With HLE17, we obtain for a calcium-on-yttrium substitution (next to 4 Au and 4 Ga) in Y3Au2Ga (P4/mmm, #123) (1 in 12) a density of states within about 0.4 eV of the Fermi level of 0.782 states/eV per atom.